DFT results

PBE0-D3(BJ) run on gas-phase reaction IrCp(C2H4)(CO) → IrCp(CO) + C2H4 finished: interatomic distance from iridium to the carbon atom of the leaving ligand in the reactant = 2.114 Å, total WMBO to the leaving ligand = 1.18, Σq_Bader over the atoms of the leaving ligand, reactant state = -0.16 e, unrelaxed electronic dissociation energy = 351 kJ mol⁻¹
rev-vdW-DF2//r²SCAN+rVV10 run on SiMe2Cl2 adsorbed on amorphous HfO2 with 6.7 OH per nm², coverage 0.84 per nm², reacted: split into SiC2H6Cl (on O) and Cl (on Hf), 1 Si-Cl bond opened (remark: not checked against measurements; one small patch, and a learned potential made the glass; other products may be lower) finished: E_ads for reactive adsorption from the gas phase (negative if exothermic) = -1.63 eV
optB88-vdW//rev-vdW-DF2 run on CH2OH on ethylbenzene-modified Ru(0001) (1.3 ethylbenzene molecules nm⁻²), 1.59 nm² cell, PhEt: ethylbenzene (remark: the same calculation in rev-vdW-DF2 missed its lab check on clean surfaces) finished: formation energy (gas-phase references: CH4, H2O, H2) = 0.88 eV
rev-vdW-DF2 run on a 3-atom Cu cluster on bare bixbyite In2O3(111), lowest form found, unreacted with the surface (remark: the same calculation in r2SCAN+rVV10 missed its lab check; rests on an intact structure that is metastable against reacting with the surface) finished: energy to remove one atom from the cluster as an isolated adatom = 0.48 eV